| Formula | System | Theory | Remark | Result |
|---|---|---|---|---|
| the reaction Ti(N(CH3)2)2Cl2* → Ti(CH3NCH2)(N(CH3)2)Cl2* + H* on Al-terminated Al3Ti(110) precovered with 2.9 N(CH3)2 per nm² | 1.4 nm² cell | optB88-vdW//rev-vdW-DF2 | the same calculation in rev-vdW-DF2 missed its lab check on clean surfaces' barriers; the layer rearranges into a higher form than its reference, and a lower one may exist; the program warned about an electronic state | forward barrier E_a,fwd, referenced to the adsorbed reactant 1.30 eV |
| reaction CuH* → Cu* + H* on Al/Cu-terminated η2-CuAl(001) (axes b < c < a) | - | optB88-vdW//rev-vdW-DF2 | the same calculation in rev-vdW-DF2 missed its lab check | forward barrier E_a,fwd, referenced to the adsorbed reactant 1.02 eV |
| decomposition of HCOOH* into HCOO* and H* over Ru(0001) with MeCp preadsorbed at 1.9 × 10¹⁴ cm⁻² | slab cell with a surface area of 1.59 nm² | rev-vdW-DF2 | this method missed its lab check on clean surfaces' barriers | forward barrier E_a,fwd, referenced to the adsorbed reactant 0.23 eV; reverse E_a relative to isolated adsorbed products 1.63 eV |
| dissociation of adsorbed CH3CHCH2 into adsorbed CH2CHCH2 and adsorbed H on the Si-terminated (011) surface of PtSi (b < a < c setting) precovered with 12.7 Pt per nm² | slab cell with a surface area of 1.58 nm² | rev-vdW-DF2 | this method missed its lab check on clean surfaces' barriers; the surface itself rearranges; the layer rearranges into a lower form than its reference; the layer has a lower arrangement that the search missed; counts from the reactant's rearranged layer; the layer is metastable | forward barrier E_a,fwd, referenced to the adsorbed reactant 0.71 eV |